PBEsol run on cubic barium zirconate, under uniaxial strain of -2% in the [001] direction finished: static permittivity = 102.2; vs measured: unstrained BaZrO3 (perovskite, Pm-3m): static permittivity = 43 (298 K)
optB88-vdW run on Zn4STe3 in P3m1 finished: lowest optical phonon at the zone centre (negative if imaginary) = 59.98 cm⁻¹